Calculated properties

When Pd3Zn7 in No. 12 is calculated with r2SCAN, the bulk modulus is 133 GPa.
When MgRu2Al3 in No. 123 is calculated with r2SCAN, the bulk modulus is 130 GPa.
When Ba2BiIrO6 in No. 2 is calculated with r2SCAN, the bulk modulus is 137 GPa.
We ran r2SCAN on CaLaRhPt in Amm2 and found that its bulk modulus is 76 GPa.
We ran r2SCAN on Sr2AuAl7 in P-4m2 and found that its bulk modulus is 63 GPa.
We ran r2SCAN on FeIr4ZnGa2 in No. 123 and found that its bulk modulus is 250 GPa.
When LaPdP in No. 194 is calculated with r2SCAN, the bulk modulus is 109 GPa.
When V3Cr2B6 in No. 65 is calculated with r2SCAN, the bulk modulus is 303 GPa.
We ran r2SCAN on Hf2IrAl3 in No. 194 and found that its bulk modulus is 162 GPa.
We ran r2SCAN on Hf2CoSb in No. 11 and found that its bulk modulus is 124 GPa.
When K2Pt(CN)4Cl2 in P21/c is calculated with r2SCAN, the bulk modulus is 14 GPa.
When Cu2As2O7 in C2/m is calculated with r2SCAN, the bulk modulus is 85 GPa.
When BaZrV2O8 in P-3m1 is calculated with r2SCAN, the bulk modulus is 70 GPa.
When V5GaC2 in No. 71 is calculated with r2SCAN, the bulk modulus is 230 GPa.
When Nb12GaSn3 in No. 47 is calculated with r2SCAN, the bulk modulus is 171 GPa.
When Sc2Rh3Ir3B4 in No. 10 is calculated with r2SCAN, the bulk modulus is 252 GPa.
When BaGd2NiO5 in No. 71 is calculated with r2SCAN+U, the bulk modulus is 139 GPa.
When ScMgCuZn in F-43m is calculated with r2SCAN, the bulk modulus is 81 GPa.
We ran r2SCAN on K2C2O4·H2O in C2/c and found that its bulk modulus is 27 GPa.
We ran r2SCAN on V4SiC2P in No. 187 and found that its bulk modulus is 225 GPa.
When Rb8Ga5H15 in Fd-3 is calculated with r2SCAN, the bulk modulus is 13 GPa.
When Na2ZnGe2S6 in No. 9 is calculated with r2SCAN, the bulk modulus is 25 GPa.
When Cr2CoB2 in No. 127 is calculated with r2SCAN, the bulk modulus is 255 GPa.
When Y3Zn11 in No. 71 is calculated with r2SCAN, the bulk modulus is 85 GPa.
When CaPb2I6 in R-3m is calculated with r2SCAN+rVV10, the bulk modulus is 14 GPa.
When C6H6LaNO8S in P-1 is calculated with r2SCAN+rVV10, the bulk modulus is 39 GPa.
When La3Rh2 in No. 148 is calculated with r2SCAN, the bulk modulus is 57 GPa.
When diindium pentatelluride in No. 87 is calculated with r2SCAN+rVV10, the bulk modulus is 22 GPa.
We ran r2SCAN on Mg5NbIr6 in No. 71 and found that its bulk modulus is 175 GPa.
We ran r2SCAN+rVV10 on Ag2CdSiTe2Se2 in No. 42 and found that its bulk modulus is 51 GPa.
When Tl2CaBr4 in No. 55 is calculated with r2SCAN+rVV10, the bulk modulus is 20 GPa.
We ran r2SCAN on Sc2NbZn in No. 123 and found that its bulk modulus is 91 GPa.